Computed values

* surface of dried amorphous SiO₂, with exposed Si atoms under strain and 1.4 free OH per square nanometre, C atom (bonded to 3 H and C; one of 4 alike) of intact adsorbed SiH3(NiPr2), coverage 0.69 × 10¹⁴ cm⁻²: PBEsol ΔSCF on r2SCAN+rVV10 geometries (remark: not checked against measurements; one small patch, and a learned potential made the glass; the surface is metastable, as it has a lower form; at best metastable, as a reacted form is lower) BE(C 1s) − BE(C 1s, C bonded to 3 H and C in SiH₃(NiPr₂) gas) 0.13 eV
* Σ3 (111)[1-10] symmetric tilt grain boundary in fcc Rh, pulled along its normal at 0 K with the lateral lattice held, 12-site bicrystal 2.7 Å across at its narrowest with boundaries 13 Å apart, 450 eV cutoff, strain counted from the clean bicrystal's length: r²SCAN distance between the Rh-Rh neighbours that the load stretches most (at 0% strain) 2.69 Å, centre-to-nearest-nucleus radius of the biggest void at 0% elongation 1.8 angstrom
* isolated slab with 6 metal-atom layers built from bulk ferroelectric Pca21 HfO₂ in the (100) orientation, polar axis [001], H₂O-covered surfaces (4 H₂O/25 Å² each): r2SCAN+rVV10 (remark: not checked against measurements) surface stress along the 5.01 Å cell edge (tensile positive) -0.17 N/m, surface stress ⊥ 5.01 Å cell edge (+ tensile, − compressive) -2.05 N/m, shear surface stress abs(f12) (axis 1 along the 5.01 Å lattice vector) 0.38 N/m
* one neon atom on suspended defect-free monolayer 1H-WSe₂, at the vdW adsorption minimum: HSE06-D3(BJ) on r2SCAN+rVV10 geometries calculated Γ-point energy gap Eg in a supercell with 81 sheet atoms 2.03 eV
* gas-phase dissociative electron attachment e⁻ + PH(iPr) → PH + iPr⁻: ωB97M-V//ωB97X-D3(BJ) (remark: not checked against measurements) thermochemical onset at 0 K 2.98 eV
* β-Si3N4 [P63/m], C on Si's site next to P on Si's site, charge -3: r²SCAN (remark: such values missed their lab check) N 1s EB(defective) − EB(pristine) in the initial-state picture for an atom 3.6 Å from the defect centre -1.35 eV, Si 2p EB(defective) − EB(pristine) in the initial-state picture for an atom 3.8 Å from the defect centre -2.26 eV, Si 2p EB(defective) − EB(pristine) in the initial-state picture for an atom 3.9 Å from the defect centre -2.19 eV, N 1s EB(defective) − EB(pristine) in the initial-state picture for an atom 4.0 Å from the defect centre -3.51 eV, Si 2p EB(defective) − EB(pristine) in the initial-state picture for an atom 4.8 Å from the defect centre -2.00 eV, Si 2p EB(defective) − EB(pristine) in the initial-state picture for an atom 5.0 Å from the defect centre -2.07 eV
* Pt [Fm-3m, cubic], Cd_Pt at the ISF on the (111) plane: RPBE on r2SCAN geometries (remark: not checked against measurements) ΔE_seg (site adjacent to the fault plane, nearest position, negative = segregation favored) -0.111 eV
* water-solvated [AlF₃(H₂O)₃] complex, octahedral coordination, spin singlet: ωB97M-V/SMD//B3LYP-D4 with no outer waters HOMO energy -11.848 eV, LUMO energy level (E_LUMO, potentially a diffuse state) 0.497 eV, continuum solvation energy -186.4 kJ mol⁻¹, molecular dipole moment 11.95 D